single Pd adatom on Si(100)-(2×1):H (1 H per Si dimer atom)
functional: r2SCAN+rVV10
remark: the adatom is metastable, as it's lower once it enters or rearranges the surface
shortest distance to an H atom at the most stable adsorption site: 1.90 Å
adatom height at the lowest-energy site, relative to the outermost atom of the clean surface: -0.35 Å
Bader charge at the most stable site: -0.35 e
adatom local spin magnetic moment, magnitude, by Hirshfeld analysis at the energetically most favourable site: 0.00 μ_B